First-principles data

HfSnO₄ (space group P2/c)
functional: HSE06
ΔH_f: -2.63 eV per atom

BaGa₂I₆ (space group R3)
functional: r2SCAN+rVV10
ΔH_f: -1.03 eV per atom